First-principles data

| Crystal | Space group | Case | Method | Remark | Maximum displacement of a host atom from its unrelaxed position [Å] |
|---|---|---|---|---|---|
| MnCo5Al4 | P4/mmm | neutral C interstitial, 40-atom cell | r2SCAN | doubtful | 0.293 |
| Ga$_{6}$AlAs$_{6}$Sb | R3m, no. 160 | Sb$_{i}^{0}$ center, cell size N$_{atoms}$ = 42 | PBEsol | - | 2.225 |
| CaSO4 | P6422 | neutral S interstitial, 54-atom cell | HSE06 | - | 1.213 |
| FrCrN$_{2}$ | Fd-3m, no. 227 | Cr$_{i}^{0}$ center, cell size N$_{atoms}$ = 32 | r2SCAN | - | 0.544 |
| Rb2KNbO4 | I-42m | neutral O interstitial, 32-atom cell | r2SCAN | - | 0.566 |
| Zr3Ti3Ge2P | P-62m | neutral B interstitial, 27-atom cell | r2SCAN | - | 0.195 |
| Y$_{8}$SiTe$_{3}$Se$_{3}$ | R-3m, no. 166 | Si$_{i}^{0}$ center, cell size N$_{atoms}$ = 30 | r2SCAN | - | 4.140 |
| BaBiSe3 | P-1 | neutral Ba interstitial, 30-atom cell | r2SCAN | - | 1.447 |
| Ca$_{2}$LaSe$_{3}$ | P-3m1, no. 164 | B$_{i}^{0}$ center, cell size N$_{atoms}$ = 24 | r2SCAN | - | 0.297 |
| MgPt6Bi | P4/mmm | neutral Mg interstitial, 32-atom cell | r2SCAN | - | 0.628 |
| ZrS2I2 | P-1 | neutral S vacancy (site 1 of 2), 30-atom cell | r2SCAN+D3(BJ) | - | 1.056 |
| CdHg$_{2}$S$_{2}$Se | C2, no. 5 | Hg$_{i}^{0}$ center, cell size N$_{atoms}$ = 24 | r2SCAN+D3(BJ) | - | 1.397 |